| Formula | Symmetry | System | Functional | Remark | E − E(Pa3̄) [meV/atom] |
|---|---|---|---|---|---|
| HAlO₂ | Pa3̄, No. 205 | P213 starting geometry | PBE | - | 0.00 |
| rutile tin(IV) oxide | - | - | PBE+D2 | doubtful: it includes the strain energy of another functional's geometry | -55.10 |
| sellaite (magnesium difluoride) | - | - | PBE | doubtful: it includes the strain energy of another functional's geometry | -66.81 |
| γ-copper monobromide | F4̄3m, No. 216 | - | PBEsol | - | -34.61 |
| rutile hafnium(IV) oxide | - | starting from the Imma phase | r2SCAN | - | -114.8 |
| PtBi₂ (platinum dibismuthide) | P31m, No. 157 | - | SevenNet-l3i5 (machine-learned potential) | - | 5.07 |